Computed values

Task: estimate the PET-OMat-S (machine-learned potential) result for R8 Sn [R-3].
Answer: ΔE vs. the cubic diamond phase 51.65 meV per atom

Q: What does DFT (PBE) give for open-framework elemental silicon (Si24) [Cmcm] (remark: doubtful: it includes the strain energy of another functional's geometry)?
A: The ΔE vs. the cubic diamond phase is 90.46 meV per atom.